compound & symmetry & system & method & remark & result \\
\hline
Cr2Ir & Cmcm & (001)-plane biaxial strain: -3% & r²SCAN & - & longest Cr bond length in the first coordination shell 2.637 Å; relative change in the (001) interplanar spacing 3.824 % \\
CrRhNi2 & F222 & (001)-plane biaxial strain: -1.2% & r²SCAN & doubtful & longest Cr bond length in the first coordination shell 2.571 Å; relative change in the (001) interplanar spacing 1.211 % \\
Ti6CrSb2 & Amm2 & external pressure of 9 GPa & PBEsol & - & longest Cr bond length in the first coordination shell 2.390 Å; dilatation ΔV/V -6.146 % \\
CrTe2 & Pnnm & -1% biaxial strain in the (001) plane & PBEsol & not the ground state & longest Cr bond length in the first coordination shell 2.634 Å; relative change in the (001) interplanar spacing 0.916 % \\
CrPTe3 & C2/m & +2% biaxial strain in the (001) plane & rev-vdW-DF2 & - & longest Cr bond length in the first coordination shell 2.732 Å; relative change in the (001) interplanar spacing -2.082 % \\
Mo5Cr & C2/m & +0.5% [010] uniaxial strain & r²SCAN & - & longest Cr bond length in the first coordination shell 2.673 Å; average lateral strain -0.122 % \\
Cr3Au5 & Cmmm & (001)-plane biaxial strain: +3% & PBEsol & not the ground state & longest Cr bond length in the first coordination shell 3.093 Å; relative change in the (001) interplanar spacing -3.781 % \\
MoCr2Ge & Ama2 & external pressure of 6 GPa & r²SCAN & - & longest Cr bond length in the first coordination shell 2.896 Å; dilatation ΔV/V -2.251 % \\
TiVCr2N4 & Pmm2 & external pressure of 3 GPa & PBEsol & doubtful & longest Cr bond length in the first coordination shell 2.054 Å; dilatation ΔV/V -1.047 % \\
CrSb2 & Pnn2 & - & PBEsol & - & longest Cr bond length in the first coordination shell 2.690 Å \\
CrMoAs2 & Pmc2_1 & external pressure of 4 GPa & r²SCAN & - & longest Cr bond length in the first coordination shell 2.523 Å; dilatation ΔV/V -2.174 % \\
CrMnAs2 & Pmn2_1 & (100)-plane biaxial strain: +1% & PBEsol & - & longest Cr bond length in the first coordination shell 2.901 Å; relative change in the (100) interplanar spacing -1.041 % \\
Cr4CP3 & C2 & external pressure of 4 GPa & r²SCAN & - & longest Cr bond length in the first coordination shell 2.517 Å; dilatation ΔV/V -3.431 % \\
Cr2Co3Ir3 & Fmmm & +2.25% [100] uniaxial strain & PBEsol & doubtful & longest Cr bond length in the first coordination shell 2.581 Å; average lateral strain -0.506 % \\
CrIrTe & Cmcm & external pressure of 6 GPa & r2SCAN+D3(BJ) & - & longest Cr bond length in the first coordination shell 2.732 Å; dilatation ΔV/V -8.198 % \\
Zr2CrMnCo2 & Cmcm & (100)-plane biaxial strain: +1.5% & PBEsol & doubtful & longest Cr bond length in the first coordination shell 2.466 Å; relative change in the (100) interplanar spacing -0.976 % \\
Cr3Fe5 & Cmmm & -2% biaxial strain in the (001) plane & PBEsol & doubtful & longest Cr bond length in the first coordination shell 2.478 Å; relative change in the (001) interplanar spacing 2.359 % \\
VCrB2 & Amm2 & (001)-plane biaxial strain: +2.25% & r²SCAN & - & longest Cr bond length in the first coordination shell 2.275 Å; relative change in the (001) interplanar spacing -0.944 % \\
Ta11Cr & Cmmm & (100)-plane biaxial strain: +1.6% & r²SCAN & - & longest Cr bond length in the first coordination shell 2.788 Å; relative change in the (100) interplanar spacing -1.934 % \\
Ta6CrMo5 & Immm & (010)-plane biaxial strain: -1.5% & r²SCAN & - & longest Cr bond length in the first coordination shell 2.736 Å; relative change in the (010) interplanar spacing 1.387 % \\
CrCo2 & Cm & external pressure of 12 GPa & PBEsol & - & longest Cr bond length in the first coordination shell 2.482 Å; dilatation ΔV/V -3.842 % \\
ZrCrSb & Pnma & - & r²SCAN & - & longest Cr bond length in the first coordination shell 3.334 Å \\